We ran r2SCAN meta-GGA on SiCNH glass (atomic ratio Si:C:N:H = 20:15:15:50, 2.166 g/cc) (remark: a learned potential made the glass) and found that its static dielectric constant is 5.68.

We ran r2SCAN with HSE06's shift on Ta₀.₅₅Bi₀.₃₁Al₀.₁₄O₂.₀₅ glass (remark: a learned potential made the glass) and found that its calculated Tauc gap is 4.31 eV and its refractive index at 633 nm is 2.122.

When silicon zirconium oxynitride glass (Si₀.₇₉Zr₀.₂₁O₀.₄₂₈N₁.₀₄₈) is calculated with r2SCAN+rVV10 (remark: a learned potential made the glass), the density is 3.515 g/cm³, the Young's modulus is 171 GPa, the mean coordination of the cations is 4.32, the mean bond length is 1.833 Å and the formation energy is -1.68 eV/atom.

When Si₀.₇₁La₀.₂₉O₁.₈₆ glass is calculated with r2SCAN+rVV10 (remark: a learned potential made the glass), the density is 3.615 g/cm³, the Young's modulus is 65.2 GPa, the mean coordination of the cations is 4.80, the mean bond length is 1.974 Å and the formation energy is -3.21 eV/atom.

We ran r2SCAN meta-GGA on silicon yttrium aluminum boron oxynitride glass (Si₀.₄₆Y₀.₂₅Al₀.₂₃B₀.₀₆O₁.₀₅₃N₀.₄₅₁) (remark: a learned potential made the glass) and found that its static dielectric constant is 10.2.

We ran r2SCAN meta-GGA on BNH glass (atomic ratio B:N:H = 46:46:8, 2.595 g/cc) (remark: a learned potential made the glass) and found that its static dielectric constant is 7.59.

We ran r2SCAN+rVV10 on Si₀.₆₅La₀.₁₈Ti₀.₁₁Zr₀.₀₆O₁.₉₁ glass (remark: a learned potential made the glass) and found that its density is 3.389 g/cm³, its Young's modulus is 65.2 GPa, its mean coordination of the cations is 4.71, its mean bond length is 1.924 Å and its formation energy is -3.18 eV/atom.

We ran r2SCAN+rVV10 on Hf₀.₆Y₀.₃₄Nb₀.₀₆O₁.₈₆ glass (remark: a learned potential made the glass) and found that its density is 7.837 g/cm³, its Young's modulus is 133 GPa, its mean coordination of the cations is 6.51, its mean bond length is 2.178 Å and its formation energy is -3.74 eV/atom.

When Zn₀.₇W₀.₂Mg₀.₁O₁.₄ glass is calculated with r2SCAN meta-GGA (remark: a learned potential made the glass), the static dielectric constant is 14.2.

We ran r2SCAN meta-GGA on amorphous Si oxynitride with 44% N (remark: a learned potential made the glass) and found that its static dielectric constant is 6.13.

When amorphous Ge32As14Sb14S40 is calculated with r2SCAN+D3 (remark: a learned potential made the glass), the formation energy is -0.109 eV/atom.

When S₀.₅Ge₀.₂₄Te₀.₁₈Sb₀.₀₈ glass is calculated with r2SCAN with HSE06's shift (remark: a learned potential made the glass; this method failed a lab check: Tauc gap, between like materials), the calculated Tauc gap is 1.44 eV.

We ran r2SCAN+rVV10 on SiTiOx glass (Si:Ti = 75:25) (remark: a learned potential made the glass) and found that its density is 2.436 g/cm³, its Young's modulus is 63.3 GPa, its mean coordination of the cations is 4.12, its mean bond length is 1.676 Å and its formation energy is -3.03 eV/atom.

When Ta₀.₅Ti₀.₃La₀.₂O₂.₁₅ glass is calculated with r2SCAN meta-GGA (remark: a learned potential made the glass), the static dielectric constant is 24.6.

When boron aluminum silicon oxynitride glass (B₀.₄₃Al₀.₃₃Si₀.₂₄O₀.₆₄₈N₀.₆₄₈) is calculated with r2SCAN+rVV10 (remark: a learned potential made the glass), the density is 2.592 g/cm³, the Young's modulus is 138 GPa, the mean coordination of the cations is 3.64, the mean bond length is 1.661 Å and the formation energy is -1.90 eV/atom.

When Te₀.₅₇Ge₀.₃₁Se₀.₁₂ glass is calculated with r2SCAN meta-GGA (remark: a learned potential made the glass), the static dielectric constant is 21.9.

We ran HSE06 hybrid DFT on S₀.₄Ge₀.₃₄As₀.₁₉Sb₀.₀₇ glass (remark: a learned potential made the glass) and found that its calculated gap without tail states is 1.99 eV.

We ran r2SCAN with HSE06's shift on Ta₀.₅Ti₀.₃₈Bi₀.₁₂O₂.₁₉ glass (remark: a learned potential made the glass) and found that its calculated Tauc gap is 4.15 eV and its refractive index at 633 nm is 2.255.

We ran r2SCAN+rVV10 on SiBNH glass (atomic ratio Si:B:N:H = 15:22:31:32, 2.492 g/cc) (remark: a learned potential made the glass) and found that its Young's modulus is 208 GPa, its mean bond length is 1.633 Å, its formation energy is -0.552 eV/atom and its pressure is 8.2 GPa.

We ran r2SCAN with HSE06's shift on amorphous Si75B25 oxynitride with 65% N (remark: a learned potential made the glass) and found that its calculated Tauc gap is 4.58 eV and its refractive index at 633 nm is 1.801.

When HfTiOx glass (Hf:Ti = 94:6) is calculated with r2SCAN with HSE06's shift (remark: a learned potential made the glass), the calculated Tauc gap is 4.64 eV and the refractive index at 633 nm is 2.104.

We ran r2SCAN with HSE06's shift on amorphous Si61Mg28Al11 oxide (remark: a learned potential made the glass) and found that its calculated Tauc gap is 6.19 eV and its refractive index at 633 nm is 1.556.

When Zn₀.₄₂Ge₀.₃Si₀.₂In₀.₀₈O₁.₅₄ glass is calculated with r2SCAN+rVV10 (remark: a learned potential made the glass), the density is 4.514 g/cm³, the Young's modulus is 74.7 GPa, the mean coordination of the cations is 4.35, the mean bond length is 1.879 Å and the formation energy is -1.97 eV/atom.

We ran r2SCAN+rVV10 on amorphous As5Se51S44 (remark: a learned potential made the glass) and found that its density is 3.309 g/cm³, its Young's modulus is 10.6 GPa, its mean coordination is 2.05, its mean bond length is 2.240 Å and its formation energy is 0.0877 eV/atom.